Simulation summary

Within RPBE+D3, trigonal In5AlAs6 [No. 156] ((0001) biaxial strain, ε = -2.25%) is found to have a calculated Eg (direct) of 0.226 eV. Within DFT (LDA), famatinite-type Cu3AsSe4 ((001) biaxial strain, ε = -1%) is found to have a cell volume per atom of 20.3 Å3/atom. hexagonal Zr3Mo2Si3 [No. 193] was studied in MACE-MPA-0 (machine-learned potential), where its formation energy equals -0.73 eV/atom. rhombohedral GaBAsSb [No. 160] (at 1 GPa) was studied in DFT (LDA), where its cell volume per atom equals 19.1 Å3/atom.